AgH2OCl in Pmma, +1% biaxial strain in the (001) plane
functional: DFT (PBEsol)
onset of strong absorption (10 per μm): 3.766 eV
reflectance at 589 nm: 12.02 %
refractive index at 589 nm: 2.061
extinction coefficient at 589 nm: 0.017
refractive index at 193 nm: 1.936
extinction coefficient at 193 nm: 0.673

cubic VPt7 in Fm-3m
functional: DFT (PBEsol)
density of states within about 0.2 eV of the Fermi level: 1.412 states/eV per atom
spin polarisation near the Fermi level: 27.55 %
shear modulus (Hill average): 91.20 GPa
Young's modulus (Hill average): 246.8 GPa
elastic constant C11: 371.7 GPa
elastic constant C12: 233.3 GPa

Tl3Bi3Te5Se in Cm
functional: HSE06 hybrid DFT
calculated band gap: 0.90 eV

rhombohedral ZnInSbTe in R3m
functional: PET-OMAD-S (machine-learned potential)
volume: 31.5 Å³/atom